Computed values

Task: estimate the HSE06 result for neutral Ba on the Sr site (BaSr) (next to 6 Ba and 6 Sr) in Ba2Sr7 intermetallic (P-31m, #162) (supercell size: 27 atoms) (remark: doubtful).
Answer: calculated gap between the highest occupied and lowest unoccupied levels 0.039 eV

Q: What does SCAN give for substitutional P on the N site (PN) (site 1 of 3) in tungsten molybdenum nitride W2Mo3N5 (P-6m2, #187) (6.67% P doping)?
A: The density of states within about 0.4 eV of the Fermi energy is 0.469 states/eV per atom.

Q: What does r2SCAN+D4+SOC give for substitutional P on the Se site (PSe) (site 2 of 3) in Ga8TeSe3S4 (P1, #1) (1-in-6 replacement) (remark: doubtful: it includes the strain energy of another functional's geometry)?
A: The substitutional energy is 1.63 eV.

Task: estimate the HISS result for the cesium rubidium iridium oxide CsRb2IrO4 (I-4m2, #119) (remark: doubtful).
Answer: calculated widest band gap in the vicinity of the Fermi level 2.358 eV

Q: What does LDA (VWN) give for a (110) surface slab of MgYPt2 intermetallic (thickness ≈ 7 Å, In substituted for the outermost Mg)?
A: The density of states within about 0.2 eV of the Fermi energy is 0.361 states/eV per atom.

Task: estimate the r2SCAN result for a neutral Ir vacancy (site 3 of 4) in W2Ir9Pt (P4/mmm) (48-atom cell).
Answer: density of states within about 0.4 eV of the Fermi energy 0.662 states/eV per atom

Q: What does SevenNet-0 (machine-learned potential) give for the magnesium cadmium copper oxide MgCdCu2O4 (Cmmm, #65)?
A: The cell volume per atom is 10.6 Å3/atom.

Q: What does HSE06 give for the (100) surface of Sc4TiO4Se4 (C2/m) (13.1 Å film) (remark: doubtful)?
A: The calculated minimum direct band gap is 0.221 eV.

Q: What does HSE06 give for substitutional Au on the Sn site (AuSn) in Cu3Sn intermetallic (P6_3/mmc, #194) (25% Au doping)?
A: The density of states within about 0.4 eV of the Fermi energy is 0.224 states/eV per atom.

Q: What does PBEsol give for the (100) facet of Cs2SnBrI3 (Immm, #71) (8.6 Å thick film)?
A: The CBM depth below vacuum is 3.29 eV.

Task: estimate the HSE06 result for a neutral Pd vacancy (VPd) (site 2 of 3) in Sr2Pd4GeBi3 (P-4m2, #115) (pure-element reservoirs, 30-atom supercell) (remark: doubtful: it includes the strain energy of another functional's geometry).
Answer: ΔEf 1.12 eV

Task: estimate the HSE06 result for the (010) facet of CuGeNO (Pmc2_1, #26) (6.7 Å thick film).
Answer: IP 6.19 eV

Q: What does rVV10 give for RhTeBr (P2_1/m, #11) (remark: doubtful: the gap is so narrow that the bands may be inverted)?
A: The conduction-band effective mass is 0.35 m_0.

Task: estimate the BEEF-vdW result for the (110) surface of PtCu4 (I4/mmm) (7.7 Å film).
Answer: density of states within about 0.2 eV of the Fermi energy 0.377 states/eV per atom

Task: estimate the HSE06 result for substitutional La on the Sr site (LaSr) (site 2 of 2) in BaSr2Cu intermetallic (R3m, #160) (1-in-14 replacement).
Answer: density of states within about 0.4 eV of the Fermi energy 0.921 states/eV per atom

Task: estimate the optB86b-vdW result for the (110) facet of V2MoMn intermetallic (Fm-3m, #225) (8.3 Å thick film) (remark: doubtful: it includes the strain energy of another functional's geometry).
Answer: surface energy per unit area 3.20 J/m²

Q: What does r2SCAN give for the neutral Co self-interstitial (Co_{i}) in cobalt platinum fluoride CoPtF6 (P-31c, #163) (supercell size: 48 atoms)?
A: The net spin magnetic moment per cell is 19 μ_B and the largest local magnetic moment (spin contribution) is 2.694 μ_B.

Task: estimate the r2SCAN result for the iron antimonide Fe5Sb4 (Imm2, #44).
Answer: density of states within about 0.4 eV of the Fermi energy 0.656 states/eV per atom, spin polarisation near the Fermi level -36.53 % and largest local magnetic moment (spin contribution) 2.821 μ_B

Task: estimate the PBEsol result for CsLiTeBr4Cl2 (C2).
Answer: average high-frequency dielectric constant 3.479 and static refractive index n(0) averaged over directions 1.865

Task: estimate the PBEsol result for Ca4PdAg intermetallic (P4/mcc, #124) (remark: without LO-TO splitting).
Answer: ω_max(Γ) 207 cm^-1

Task: estimate the r2SCAN result for MnFePt4Ga2 intermetallic (P4/mmm, #123).
Answer: lattice constant a 3.962 Å and c 7.358 Å

Q: What does vdW-DF2 give for Se substituting for Si (site 2 of 2) in coesite (SiO2) (C2/c) (1 in 8) (remark: doubtful: it includes the strain energy of another functional's geometry)?
A: The substitutional energy is 8.79 eV.

Q: What does HSE06 give for the cesium indium vanadium chloride CsInVCl6 (P312, #149) (remark: not the ground state)?
A: The calculated band gap is 2.69 eV.

Task: estimate the r2SCAN result for neutral Zr on the Ga site (ZrGa) (11-fold site) in ZrMnGa5 intermetallic (P4/mmm, #123) (supercell size: 28 atoms).
Answer: density of states within about 0.4 eV of the Fermi energy 0.375 states/eV per atom, spin polarisation near the Fermi level -11.58 %, net spin magnetic moment per cell 8.417 μ_B and largest local magnetic moment (spin contribution) 2.853 μ_B

Task: estimate the optB86b-vdW result for the hafnium zirconium titanium nitride Hf3Zr3TiN7 (I4mm, #107).
Answer: density of states within about 0.4 eV of the Fermi energy 0.348 states/eV per atom

Q: What does PBEsol give for the (11-20) facet of 6R-CaSi2 (R-3m, #166) (7.7 Å thick film)?
A: The density of states within about 0.2 eV of the Fermi energy is 0.328 states/eV per atom.

Q: What does HISS give for neutral O in an interstitial position (O_{i}) in zirconium nitride Zr5N2 (P-1, #2) (supercell size: 28 atoms)?
A: The density of states within about 0.4 eV of the Fermi energy is 0.408 states/eV per atom.

Task: estimate the r2SCAN+SOC result for the (010) surface of NbCuTe2 (P21/m) (5.7 Å film).
Answer: CBM depth below vacuum 4.29 eV

Q: What does PBEsol give for substitutional Sn on the In site (SnIn) in Nb3In intermetallic (P4/mmm, #123) (1-in-8 replacement)?
A: The substitutional energy is -0.41 eV.

Q: What does optB88-vdW give for the titanium tantalum aluminum carbide Ti3TaAl2C2 (P3m1, #156)?
A: The density of states within about 0.2 eV of the Fermi energy is 0.364 states/eV per atom.

Q: What does TM give for the (110) facet of In2AsSb (Pmc2_1, #26) (7.7 Å thick film) (remark: doubtful: it includes the strain energy of another functional's geometry)?
A: The surface energy per unit area is 0.42 J/m².

Task: estimate the r2SCAN result for a neutral Y vacancy in YInSe2 (R-3m) (28-atom cell).
Answer: calculated widest band gap in the vicinity of the Fermi level 1.123 eV and calculated gap between the highest occupied and lowest unoccupied levels 0.000 eV